Q: What does rev-vdW-DF2 give for gaseous Ga2(C8H18As)2(Et)4 in the saturated vapor over solid Ga2(C8H18As)2(Et)4 (C8H18As has SMILES CC(C)(C)[As-]C(C)(C)C) (molecular crystal, space group P2/c, 2 formula units per primitive cell, hypothetical packing copied from the In analogue) (remark: this method missed its lab check on differences between like compounds; melting and decomposition are ignored; this method overstates metal-organics' vapor pressures, on average over tenfold; this functional's sublimation energies depend on the pseudopotentials)?
A: The equilibrium mole fraction at the temperature corresponding to a vapor pressure of 1 mmHg is 0.60.

Q: What does r2SCAN+rVV10 give for NiCp2 adsorbed on bare Ir(111) (intact molecule, surface coverage 0.98 nm^-2) (remark: partly dissociated, with a bond stretched by over 18%)?
A: The net charge of the adsorbed species by Bader partitioning is 0.12 e, the adsorption-induced work function change is -1.87 eV and the adsorbate magnetic moment, Hirshfeld spin analysis, magnitude is 0.83 Bohr magnetons.